crystal  case  theory  remark  result
the reaction SiClI3* → SiClI2* + I* on Si-terminated hexagonal MoSi2(10-11)  -  harmonic transition-state theory on RPBE//rev-vdW-DF2  the surface itself rearranges; the saddle has no imaginary mode on a rigid slab  log10(k$_{rev}$/s⁻¹) at 300 °C, per site at unit coverages 2.6
TiF$_4$ + AlH$_2$ → AlH$_2$F + TiF$_3$ reaction with all species adsorbed on Al-terminated Al$_3$Ti(110)  -  harmonic transition-state theory on r²SCAN+rVV10//rev-vdW-DF2  the same calculation in rev-vdW-DF2 missed its lab check on barriers; may include the slab's own magnetism; the saddle has no imaginary mode on a rigid slab  log10(k$_{rev}$/s⁻¹) at 300 °C, per site at unit coverages 10.4
dissociation of adsorbed AlH$_3$(N(CH$_3$)$_3$) into adsorbed AlH$_2$(N(CH$_3$)$_3$) and an adsorbed H atom on the (0001) surface of Co  -  harmonic transition-state theory on r²SCAN+rVV10//rev-vdW-DF2  the same calculation in rev-vdW-DF2 missed its lab check on barriers; it probably has a faster way to split  log10(k$_{rev}$/s⁻¹) at 300 °C, per site at unit coverages 11.8; log10 of the reactive uptake coefficient per gas-surface collision at T = 300 °C 0.0
bromine transfer from adsorbed SiBr$_3$N(CH$_3$)$_2$ to the Si-terminated TiSi(210) surface (b < c < a setting) to form adsorbed SiBr$_2$N(CH$_3$)$_2$  -  harmonic transition-state theory on RPBE//rev-vdW-DF2  the saddle is mainly another motion than the bond's breaking  log10(k$_{rev}$/s⁻¹) at 300 °C, per site at unit coverages -6.4; log10 of the reactive uptake coefficient per gas-surface collision at T = 300 °C -14.3
the reaction Al(C2H5)2* + CoCl2* → Al(C2H5)2Cl* + CoCl* on Al/Co-terminated CoAl(110)  -  harmonic transition-state theory on RPBE//rev-vdW-DF2  the program warned about an electronic state; the saddle has no imaginary mode on a rigid slab; close to its periodic image, so may depend on the cell's size; the saddle is only one stage's, and another may be higher; the barrier may be too low, as DFT didn't follow the whole path; DFT didn't follow the whole path  log10(k$_{rev}$/s⁻¹) at 300 °C, per site at unit coverages 3.8
*Al(CH₃)₃Cl + *RuCl₃ → *Al(CH₃)₂Cl + *Ru(CH₃)Cl₃ on Al-terminated RuAl(100)  -  harmonic transition-state theory on r²SCAN+rVV10//rev-vdW-DF2  the same calculation in rev-vdW-DF2 missed its lab check on barriers; close to its periodic image, so may depend on the cell's size; the barrier may be far too high, as the path may not begin at the reactant's lowest pose; only an estimate, as no saddle converged  log10(k$_{rev}$/s⁻¹) at 300 °C, per site at unit coverages -1.0
reaction of adsorbed AlH(CH$_3$)$_2$ with adsorbed Ti(CH$_3$)Cl$_3$ to give adsorbed AlH(CH$_3$)$_2$Cl and adsorbed Ti(CH$_3$)Cl$_2$ on Al-terminated γ-TiAl(110)  -  harmonic transition-state theory on r²SCAN+rVV10//rev-vdW-DF2  the same calculation in rev-vdW-DF2 missed its lab check on barriers; a bond is so stretched that an adsorbate may be little more than its pieces; the energy of spin polarization is rev-vdW-DF2's; the slab's lower magnetic state isn't used  log10(k$_{rev}$/s⁻¹) at 300 °C, per site at unit coverages 5.7
*IrHCl₂ + *H → *IrCl₂ + *H₂ on Ir(111)  -  harmonic transition-state theory on rev-vdW-DF2  this method missed its lab check on barriers; a bond is so stretched that an adsorbate may be little more than its pieces; only an estimate, as no saddle converged  log10(k$_{rev}$/s⁻¹) at 300 °C, per site at unit coverages 8.5
H$_2$* + Cl* → HCl* + H* over Ru(0001) at an Cl precoverage of 6.9 per nm²  supercell area of 1.02 nm²  harmonic transition-state theory on r²SCAN+rVV10//rev-vdW-DF2  the same calculation in rev-vdW-DF2 missed its lab check on clean surfaces' barriers; an adsorbed state may be short-lived  log10(k$_{rev}$/s⁻¹) at 300 °C, per site at unit coverages 4.4
reaction Ti(CH3)2Cp2* → Ti(CH3)2(Cp)* + (Cp)* on Si-terminated C54-TiSi2(111)  -  harmonic transition-state theory on RPBE//rev-vdW-DF2  the surface itself rearranges; a much lower path may exist; DFT didn't follow the whole path  log10(k$_{rev}$/s⁻¹) at 300 °C, per site at unit coverages 3.2
reaction SiI3N(C(CH3)(NCH3))(CH3)* → SiI2N(C(CH3)(NCH3))(CH3)* + I* on Sc/Si-terminated ScSi(010) (axes c < a < b)  -  harmonic transition-state theory on r²SCAN+rVV10//rev-vdW-DF2  the same calculation in rev-vdW-DF2 missed its lab check on barriers; the program warned about an electronic state; it probably has a faster way to split; no saddle, as the path falls straight to the products; a reactant or product has no intact minimum; further bonds break past the saddle  log10(k$_{rev}$/s⁻¹) at 300 °C, per site at unit coverages -8.4
splitting of CHNH* into CH* and NH* on the NbSi$_2$(10$\bar{1}$2) surface with silicon as the outermost layer  -  harmonic transition-state theory on rev-vdW-DF2  this method missed its lab check on barriers; the surface itself rearranges  log10(k$_{rev}$/s⁻¹) at 300 °C, per site at unit coverages -2.6
Cl elimination from cyclo[C(CH$_3$)(SiCl$_2$)CHCHCHCH]* to give cyclo[C(CH$_3$)(SiCl)CHCHCHCH]* + Cl* on the Si-terminated (011) face of PtSi (b < a < c)  -  harmonic transition-state theory on optB88-vdW//rev-vdW-DF2  the same calculation in rev-vdW-DF2 missed its lab check on barriers; the surface itself rearranges  log10(k$_{rev}$/s⁻¹) at 300 °C, per site at unit coverages 7.8
reaction SiH4* → SiH3* + H* on Ni-terminated δ-Ni2Si(100) (axes b < a < c) precovered with 1.9 (EtCp) per nm²  supercell area of 1.57 nm²  harmonic transition-state theory on RPBE//rev-vdW-DF2  -  log10(k$_{rev}$/s⁻¹) at 300 °C, per site at unit coverages 13.1; log10 of the probability of reaction per impinging gas molecule at 300 °C, provided the layer does not block it -1.9
reaction step IrCl(CO)$_3$* + Al(CH$_3$CH(CH$_2$)CH$_3$)2* → Ir(CO)$_3$* + Al(CH$_3$CH(CH$_2$)CH$_3$)2Cl* on IrAl(110) with both Al and Ir in the terminating layer  -  harmonic transition-state theory on rev-vdW-DF2  this method missed its lab check on barriers; an adsorbate has partly split; only an estimate, as no saddle converged  log10(k$_{rev}$/s⁻¹) at 300 °C, per site at unit coverages 6.4
the reaction WO2Cl2* + BH2* → WO2Cl* + BH2Cl* on W(110)  -  harmonic transition-state theory on rev-vdW-DF2  this method missed its lab check on barriers; an earlier saddle may be higher  log10(k$_{rev}$/s⁻¹) at 300 °C, per site at unit coverages 9.2